Simulation summary

Compound & Space group & Case & Theory & Result \\
\hline
AgTaWO6 (silver tantalum tungsten oxide) & R3 & - & r²SCAN+rVV10 & shear elastic modulus 31 GPa; Young's modulus (Y) 86 GPa \\
BaCa2Si3O9 & P-1 & - & r²SCAN+U, scaled to measurement & Mn²⁺ emission energy (r2SCAN+U) 2.12 eV \\
CaSnF6 (calcium tin fluoride) & R-3 & - & HSE06 & calculated direct gap E_g^dir 8.13 eV \\
Hg27AsS26 & F-43m & - & HSEsol & net spin moment 0.00 μB per atom \\
Ca3AlSb3 & Pnma & (100) surface & r²SCAN & surface energy σ 0.46 J m⁻² \\
Ce3O2Se3 & I4/mmm & - & r²SCAN & average volume per atom 22.7 Å3/atom \\
Mn2O(BO3) & P21/c & - & HSE06 & calculated band gap 2.88 eV \\
Ba2Mg3Si4 (barium magnesium silicide) & C2/m & - & r²SCAN & net spin moment 0.00 μB per atom \\
monoclinic Li2Fe(SO4)2(011) & - & on: cation, u: Fe 0.5 & r²SCAN+U with 0.5 eV on Fe & O adsorption energy at a metal or metalloid cation site 2.34 eV \\
NbO (niobium oxide) & Pm-3m & - & r²SCAN & net spin moment 0.00 μB per atom \\
Co8RuGe8Te7 & P1 & - & r²SCANh & largest atom-resolved magnetic moment 1.48 μB; volume magnetization μ_0M 0.00 T \\
CaBi2O5 (calcium bismuth oxide) & Pbca & - & HSE06 & calculated direct gap E_g^dir 1.68 eV \\
Ba5O4 (barium oxide) & I4/m & (101) slab & r²SCAN & surface energy σ 0.35 J m⁻² \\
GeSiTe3 & P-31m & - & r²SCAN & heat of formation -0.06 eV per atom \\
NbSiO4 & I41/amd & O self-interstitial & r²SCAN & relaxation volume of one O interstitial -9.1 Å^3; change in the cell's net magnetic moment due to a single oxygen interstitial 1.33 μB \\
Ba2ZnMoO6 & Fm-3m & - & r²SCAN+U & crystal density 6.62 g/cm³; energy relative to competing phases -7 meV atom⁻¹ \\